Computed values

* Sc2Zr3Te6 in P-3m1: r²SCAN+rVV10 mean atomic volume 26.2 A^3/atom
* Hf15Pb6C10 in P-3m1: r²SCAN mean atomic volume 16.8 A^3/atom